Computed values

Crystal, Space group, System, Functional, Remark, Surface energy γ [J/m²]
Li₃LaCSe, No. 156, "(112̄0) facet, d_slab = 8.1 Å", GGA-PBEsol, doubtful: it includes the strain energy of another functional's geometry, 0.6